Relaxed structures from a DFT study of Ga on Ta's site at the 1/2⟨111⟩ edge dislocation in Ta (Im-3m)

They can include metastable forms and reference structures, such as a clean host or a free molecule. Learned potentials proposed many of the starting structures, and made any amorphous part.

The defect in the perfect supercell (GaTa215), relaxed in PBEsol with the first 40 atoms held:
216
Lattice="22.7373 0 0 11.3687 20.8855 4.0194 0 0 8.0389" pbc="T T T"
Ta 14.211 0 0
Ta 15.158 0 2.68
Ta 15.158 9.283 2.68
Ta 9.474 13.924 2.68
Ta 12.316 13.924 2.68
Ta 15.158 13.924 2.68
Ta 18 13.924 2.68
Ta 14.211 2.321 4.019
Ta 14.211 6.962 4.019
Ta 14.211 11.603 4.019
Ta 22.737 16.244 4.019
Ta 25.58 16.244 4.019
Ta 28.422 16.244 4.019
Ta 13.263 0 5.359
Ta 13.263 9.283 5.359
Ta 10.421 13.924 5.359
Ta 13.263 13.924 5.359
Ta 16.106 13.924 5.359
Ta 18.948 13.924 5.359
Ta 24.632 18.565 5.359
Ta 27.474 18.565 5.359
Ta 12.316 11.603 6.699
Ta 15.158 11.603 6.699
Ta 20.843 16.244 6.699
Ta 23.685 16.244 6.699
Ta 26.527 16.244 6.699
Ta 29.369 16.244 6.699
Ta 14.211 9.283 8.039
Ta 11.369 13.924 8.039
Ta 14.211 13.924 8.039
Ta 17.053 13.924 8.039
Ta 25.58 18.565 8.039
Ta 13.263 11.603 9.379
Ta 16.106 11.603 9.379
Ta 21.79 16.244 9.379
Ta 24.632 16.244 9.379
Ta 27.474 16.244 9.379
Ta 30.316 16.244 9.379
Ta 23.685 18.565 10.719
Ta 26.527 18.565 10.719
Ta 8.523 0.003 0.001
Ta 17.055 0.002 0.001
Ta 19.9 0.005 0
Ta 1.897 2.305 1.349
Ta 4.736 2.322 1.343
Ta 7.567 2.326 1.339
Ta 10.415 2.319 1.34
Ta 13.264 2.321 1.339
Ta 16.105 2.321 1.34
Ta 18.951 2.323 1.342
Ta 21.798 2.325 1.342
Ta 4.733 6.952 1.339
Ta 10.414 6.961 1.34
Ta 13.264 6.961 1.339
Ta 16.106 6.962 1.34
Ta 18.951 6.962 1.341
Ta 21.798 6.961 1.342
Ta 24.632 6.971 1.344
Ta 3.784 0.014 2.675
Ta 9.473 0.001 2.679
Ta 12.314 0.001 2.679
Ta 18.003 0.002 2.679
Ta 20.845 0.005 2.678
Ta 3.791 4.639 2.704
Ta 6.631 4.64 2.668
Ta 9.47 4.641 2.681
Ta 12.316 4.641 2.678
Ta 15.159 4.641 2.68
Ta 18.008 4.643 2.682
Ta 20.856 4.642 2.674
Ta 23.69 4.641 2.665
Ta 6.637 9.284 2.685
Ta 9.473 9.281 2.679
Ta 12.313 9.281 2.679
Ta 18.002 9.282 2.68
Ta 20.843 9.282 2.678
Ta 23.684 9.286 2.684
Ta 26.524 9.268 2.674
Ta 20.842 13.925 2.68
Ta 23.685 13.923 2.682
Ta 26.526 13.922 2.679
Ta 29.369 13.922 2.679
Ta 2.842 2.325 4.021
Ta 5.671 2.33 4.023
Ta 8.519 2.322 4.019
Ta 11.367 2.322 4.019
Ta 17.055 2.322 4.02
Ta 19.903 2.324 4.021
Ta 22.751 2.332 4.018
Ta 5.67 6.95 4.021
Ta 8.518 6.959 4.018
Ta 11.367 6.961 4.019
Ta 17.054 6.961 4.02
Ta 19.903 6.96 4.02
Ta 22.751 6.952 4.016
Ta 25.579 6.958 4.017
Ta 8.524 11.601 4.018
Ta 11.368 11.603 4.021
Ta 17.053 11.604 4.018
Ta 19.896 11.602 4.021
Ta 22.738 11.601 4.018
Ta 25.579 11.594 4.02
Ta 28.418 11.6 4.02
Ta 11.368 16.246 4.02
Ta 14.211 16.245 4.018
Ta 17.052 16.245 4.019
Ta 19.894 16.247 4.02
Ta 31.264 16.246 4.019
Ta 24.631 4.644 5.335
Ta 1.898 0.014 5.364
Ta 7.579 0.001 5.361
Ta 10.419 0.001 5.358
Ta 16.108 0.001 5.36
Ta 18.948 0.002 5.359
Ta 21.785 -0.002 5.354
Ta 4.732 4.641 5.373
Ta 7.565 4.641 5.364
Ta 10.414 4.64 5.357
Ta 13.262 4.642 5.358
Ta 16.105 4.642 5.361
Ta 18.952 4.642 5.358
Ta 21.791 4.643 5.37
Ta 7.577 9.278 5.361
Ta 10.418 9.28 5.359
Ta 16.108 9.282 5.36
Ta 18.949 9.281 5.359
Ta 21.784 9.286 5.35
Ta 24.637 9.268 5.364
Ta 27.477 9.288 5.353
Ta 7.58 13.924 5.359
Ta 21.791 13.923 5.36
Ta 24.633 13.923 5.361
Ta 27.475 13.922 5.357
Ta 10.423 18.57 5.358
Ta 13.264 18.567 5.357
Ta 16.105 18.567 5.358
Ta 18.947 18.566 5.36
Ta 21.789 18.566 5.359
Ta 30.316 18.565 5.36
Ta 3.79 2.31 6.695
Ta 6.624 2.321 6.697
Ta 9.47 2.321 6.697
Ta 12.316 2.321 6.699
Ta 15.157 2.321 6.699
Ta 18.007 2.321 6.699
Ta 20.856 2.33 6.702
Ta 23.689 2.33 6.7
Ta 6.623 6.957 6.697
Ta 9.47 6.959 6.697
Ta 12.316 6.962 6.699
Ta 15.158 6.962 6.7
Ta 18.007 6.963 6.699
Ta 20.855 6.957 6.7
Ta 23.686 6.96 6.695
Ta 26.524 6.976 6.69
Ta 6.63 11.598 6.7
Ta 9.474 11.603 6.698
Ta 18.001 11.602 6.7
Ta 20.844 11.602 6.698
Ta 23.685 11.601 6.7
Ta 26.526 11.601 6.701
Ta 9.473 16.244 6.699
Ta 12.316 16.246 6.701
Ta 15.158 16.245 6.697
Ta 18 16.245 6.698
Ta 12.313 20.88 6.706
Ta 18.006 20.883 6.708
Ta 0.007 0.013 8.04
Ta 2.842 0.006 8.038
Ta 5.676 0.01 8.039
Ta 11.367 0.001 8.038
Ga 2.842 4.641 8.039
Ta 5.694 4.636 8.037
Ta 8.533 4.64 8.042
Ta 11.365 4.641 8.036
Ta 14.211 4.641 8.039
Ta 17.056 4.642 8.041
Ta 19.889 4.643 8.036
Ta 22.728 4.646 8.041
Ta 5.677 9.27 8.038
Ta 8.521 9.277 8.039
Ta 11.367 9.281 8.038
Ta 17.054 9.282 8.04
Ta 19.898 9.28 8.038
Ta 22.746 9.273 8.038
Ta 25.58 9.276 8.039
Ta 8.526 13.922 8.04
Ta 19.897 13.921 8.038
Ta 22.739 13.923 8.04
Ta 25.579 13.923 8.04
Ta 28.422 13.922 8.038
Ta 11.373 18.568 8.039
Ta 14.212 18.574 8.039
Ta 17.052 18.567 8.04
Ta 19.895 18.565 8.037
Ta 22.738 18.564 8.04
Ta 28.422 18.565 8.038
Ta 31.266 18.567 8.041
Ta 7.565 6.953 9.375
Ta 7.579 11.602 9.377
Ta 10.421 11.602 9.378
Ta 18.948 11.603 9.38
Ta 21.792 11.599 9.374
Ta 24.634 11.601 9.376
Ta 27.474 11.599 9.378
Ta 10.422 16.246 9.379
Ta 13.264 16.246 9.379
Ta 16.105 16.245 9.376
Ta 18.948 16.243 9.378
Ta 16.107 20.882 9.374
Ta 12.316 18.569 10.719
Ta 15.156 18.567 10.721
Ta 17.999 18.569 10.723
Ta 20.842 18.565 10.718
Ta 29.369 18.566 10.719
Ta 32.211 18.566 10.721
